r2SCAN gives Y4AuSe2S [P2/m] an interband part of Im ε(ω) at a photon energy of 0.5 eV of 37, an interband part of Im ε(ω) at a photon energy of 0.75 eV of 32, an interband part of Im ε(ω) at a photon energy of 1 eV of 22, an interband part of Im ε(ω) at a photon energy of 1.25 eV of 14, an interband part of Im ε(ω) at a photon energy of 1.5 eV of 12 and an interband part of Im ε(ω) at a photon energy of 2 eV of 8.2.

r2SCAN gives Fe4 Pt1 Zr1 [F4̄3m, no. 216] an interband part of Im ε(ω) at a photon energy of 0.5 eV of 54, an interband part of Im ε(ω) at a photon energy of 0.75 eV of 53, an interband part of Im ε(ω) at a photon energy of 1 eV of 57, an interband part of Im ε(ω) at a photon energy of 1.25 eV of 42, an interband part of Im ε(ω) at a photon energy of 1.5 eV of 39 and an interband part of Im ε(ω) at a photon energy of 2 eV of 29.

r2SCAN predicts that C1 Nb1 P1 Ti1 [P6̄m2, no. 187] has an interband part of Im ε(ω) at a photon energy of 3 eV of 16 and an interband part of Im ε(ω) at a photon energy of 5 eV of 11.

r2SCAN gives Ag17 Ca2 [R3̄m, no. 166] an interband part of Im ε(ω) at a photon energy of 3 eV of 1.2 and an interband part of Im ε(ω) at a photon energy of 5 eV of 4.2.

r2SCAN gives Ag1 Au2 Ca1 [Cmcm, no. 63] an interband part of Im ε(ω) at a photon energy of 3 eV of 2.9 and an interband part of Im ε(ω) at a photon energy of 5 eV of 5.3.

r2SCAN predicts that Al11 Ti5 [P4mm, no. 99] has an interband part of Im ε(ω) at a photon energy of 3 eV of 17 and an interband part of Im ε(ω) at a photon energy of 5 eV of 15.

r2SCAN predicts that Ca3Ru4Si4 [I-43m] has an interband part of Im ε(ω) at a photon energy of 0.5 eV of 54, an interband part of Im ε(ω) at a photon energy of 0.75 eV of 48, an interband part of Im ε(ω) at a photon energy of 1 eV of 51, an interband part of Im ε(ω) at a photon energy of 1.25 eV of 30, an interband part of Im ε(ω) at a photon energy of 1.5 eV of 18 and an interband part of Im ε(ω) at a photon energy of 2 eV of 9.9.

r2SCAN gives Ag1 Cu1 Mg1 Pd1 [F4̄3m, no. 216] an interband part of Im ε(ω) at a photon energy of 0.5 eV of 23, an interband part of Im ε(ω) at a photon energy of 0.75 eV of 6.5, an interband part of Im ε(ω) at a photon energy of 1 eV of 2.8, an interband part of Im ε(ω) at a photon energy of 1.25 eV of 1.7, an interband part of Im ε(ω) at a photon energy of 1.5 eV of 1.4 and an interband part of Im ε(ω) at a photon energy of 2 eV of 5.8.

r2SCAN predicts that Ir1 Mo2 Rh1 [Pmm2, no. 25] has an interband part of Im ε(ω) at a photon energy of 3 eV of 34 and an interband part of Im ε(ω) at a photon energy of 5 eV of 12.

r2SCAN predicts that Ta3 Ti1 V8 [P3m1, no. 156] has an interband part of Im ε(ω) at a photon energy of 0.5 eV of 80, an interband part of Im ε(ω) at a photon energy of 0.75 eV of 59, an interband part of Im ε(ω) at a photon energy of 1 eV of 49, an interband part of Im ε(ω) at a photon energy of 1.25 eV of 40, an interband part of Im ε(ω) at a photon energy of 1.5 eV of 40 and an interband part of Im ε(ω) at a photon energy of 2 eV of 37.

r2SCAN predicts that Ca1 In3 Pd4 [P4/mmm, no. 123] has an interband part of Im ε(ω) at a photon energy of 3 eV of 8.3 and an interband part of Im ε(ω) at a photon energy of 5 eV of 6.0.

r2SCAN gives Al2CrS4 [Fd-3m] an interband part of Im ε(ω) at a photon energy of 3 eV of 1.7 and an interband part of Im ε(ω) at a photon energy of 5 eV of 7.8.

r2SCAN gives HfTaRu2 [P4/mmm] an interband part of Im ε(ω) at a photon energy of 3 eV of 22 and an interband part of Im ε(ω) at a photon energy of 5 eV of 16.

r2SCAN gives Co2 Eu1 P2 [I4/mmm, no. 139] an interband part of Im ε(ω) at a photon energy of 0.5 eV of 44, an interband part of Im ε(ω) at a photon energy of 0.75 eV of 35, an interband part of Im ε(ω) at a photon energy of 1 eV of 26, an interband part of Im ε(ω) at a photon energy of 1.25 eV of 24, an interband part of Im ε(ω) at a photon energy of 1.5 eV of 17 and an interband part of Im ε(ω) at a photon energy of 2 eV of 12.

r2SCAN predicts that Pd4 Y1 Zn3 [R3̄m, no. 166] has an interband part of Im ε(ω) at a photon energy of 0.5 eV of 60, an interband part of Im ε(ω) at a photon energy of 0.75 eV of 41, an interband part of Im ε(ω) at a photon energy of 1 eV of 26, an interband part of Im ε(ω) at a photon energy of 1.25 eV of 23, an interband part of Im ε(ω) at a photon energy of 1.5 eV of 18 and an interband part of Im ε(ω) at a photon energy of 2 eV of 9.8.

r2SCAN+U predicts that Ba2 Bi1 Mn1 O6 [Fm3̄m, no. 225] has an interband part of Im ε(ω) at a photon energy of 0.5 eV of 6.0, an interband part of Im ε(ω) at a photon energy of 0.75 eV of 20, an interband part of Im ε(ω) at a photon energy of 1 eV of 7.9, an interband part of Im ε(ω) at a photon energy of 1.25 eV of 4.9, an interband part of Im ε(ω) at a photon energy of 1.5 eV of 4.2 and an interband part of Im ε(ω) at a photon energy of 2 eV of 6.8.

r2SCAN predicts that Ga4 Mg3 Pd2 [C2/m, no. 12] has an interband part of Im ε(ω) at a photon energy of 0.5 eV of 62, an interband part of Im ε(ω) at a photon energy of 0.75 eV of 39, an interband part of Im ε(ω) at a photon energy of 1 eV of 31, an interband part of Im ε(ω) at a photon energy of 1.25 eV of 30, an interband part of Im ε(ω) at a photon energy of 1.5 eV of 26 and an interband part of Im ε(ω) at a photon energy of 2 eV of 23.

r2SCAN predicts that Mg3Ga2Sn [P4/mmm] has an interband part of Im ε(ω) at a photon energy of 0.5 eV of 53, an interband part of Im ε(ω) at a photon energy of 0.75 eV of 58, an interband part of Im ε(ω) at a photon energy of 1 eV of 22, an interband part of Im ε(ω) at a photon energy of 1.25 eV of 9.3, an interband part of Im ε(ω) at a photon energy of 1.5 eV of 4.9 and an interband part of Im ε(ω) at a photon energy of 2 eV of 18.

r2SCAN gives As1 C2 Nb4 Sb1 [P6̄m2, no. 187] an interband part of Im ε(ω) at a photon energy of 3 eV of 13 and an interband part of Im ε(ω) at a photon energy of 5 eV of 12.

r2SCAN predicts that LaRhZn [C2/m] has an interband part of Im ε(ω) at a photon energy of 3 eV of 15 and an interband part of Im ε(ω) at a photon energy of 5 eV of 7.7.

r2SCAN predicts that Mo5 Sb4 [I4/m, no. 87] has an interband part of Im ε(ω) at a photon energy of 3 eV of 20 and an interband part of Im ε(ω) at a photon energy of 5 eV of 14.

r2SCAN gives Mg4Ir3Zn [I4/mmm] an interband part of Im ε(ω) at a photon energy of 3 eV of 10 and an interband part of Im ε(ω) at a photon energy of 5 eV of 6.8.

r2SCAN predicts that As3 Mg1 Rh4 Sr2 [P4̄m2, no. 115] has an interband part of Im ε(ω) at a photon energy of 3 eV of 8.7 and an interband part of Im ε(ω) at a photon energy of 5 eV of 5.3.

r2SCAN+rVV10 predicts that Ba4 Cu2 Rh1 Zn1 [P6̄m2, no. 187] has an interband part of Im ε(ω) at a photon energy of 0.5 eV of 50, an interband part of Im ε(ω) at a photon energy of 0.75 eV of 32, an interband part of Im ε(ω) at a photon energy of 1 eV of 31, an interband part of Im ε(ω) at a photon energy of 1.25 eV of 22, an interband part of Im ε(ω) at a photon energy of 1.5 eV of 16 and an interband part of Im ε(ω) at a photon energy of 2 eV of 10.

r2SCAN predicts that La1 Ni1 P1 Rh1 Sn1 [P4/nmm, no. 129] has an interband part of Im ε(ω) at a photon energy of 0.5 eV of 48, an interband part of Im ε(ω) at a photon energy of 0.75 eV of 29, an interband part of Im ε(ω) at a photon energy of 1 eV of 19, an interband part of Im ε(ω) at a photon energy of 1.25 eV of 15, an interband part of Im ε(ω) at a photon energy of 1.5 eV of 15 and an interband part of Im ε(ω) at a photon energy of 2 eV of 12.

r2SCAN predicts that Ga2 Ir1 La1 Rh1 [I4̄m2, no. 119] has an interband part of Im ε(ω) at a photon energy of 0.5 eV of 31, an interband part of Im ε(ω) at a photon energy of 0.75 eV of 25, an interband part of Im ε(ω) at a photon energy of 1 eV of 22, an interband part of Im ε(ω) at a photon energy of 1.25 eV of 24, an interband part of Im ε(ω) at a photon energy of 1.5 eV of 24 and an interband part of Im ε(ω) at a photon energy of 2 eV of 22.

r2SCAN predicts that Ce1 Fe1 H5 [Immm, no. 71] has an interband part of Im ε(ω) at a photon energy of 3 eV of 5.2 and an interband part of Im ε(ω) at a photon energy of 5 eV of 6.4.

r2SCAN gives Sr2Pt4As2P [I-4m2] an interband part of Im ε(ω) at a photon energy of 0.5 eV of 27, an interband part of Im ε(ω) at a photon energy of 0.75 eV of 23, an interband part of Im ε(ω) at a photon energy of 1 eV of 29, an interband part of Im ε(ω) at a photon energy of 1.25 eV of 21, an interband part of Im ε(ω) at a photon energy of 1.5 eV of 18 and an interband part of Im ε(ω) at a photon energy of 2 eV of 16.

r2SCAN predicts that Co1 In1 La3 [R3̄c, no. 167] has an interband part of Im ε(ω) at a photon energy of 3 eV of 12 and an interband part of Im ε(ω) at a photon energy of 5 eV of 7.5.

r2SCAN predicts that IrPt [R-3m] has an interband part of Im ε(ω) at a photon energy of 3 eV of 14 and an interband part of Im ε(ω) at a photon energy of 5 eV of 5.1.

r2SCAN predicts that La2 Lu1 Si2 [P4/mbm, no. 127] has an interband part of Im ε(ω) at a photon energy of 3 eV of 13 and an interband part of Im ε(ω) at a photon energy of 5 eV of 8.4.

r2SCAN predicts that Ga2 Nb5 Sn1 [Fmmm, no. 69] has an interband part of Im ε(ω) at a photon energy of 0.5 eV of 69, an interband part of Im ε(ω) at a photon energy of 0.75 eV of 42, an interband part of Im ε(ω) at a photon energy of 1 eV of 36, an interband part of Im ε(ω) at a photon energy of 1.25 eV of 30, an interband part of Im ε(ω) at a photon energy of 1.5 eV of 28 and an interband part of Im ε(ω) at a photon energy of 2 eV of 23.